Calculated properties

## hexagonal B4As3P (P6_3mc)
r2SCAN+rVV10 results
ρ: 4.75 g/cm^3
energy relative to competing phases: 27 meV/atom
cohesive energy: 4.94 eV per atom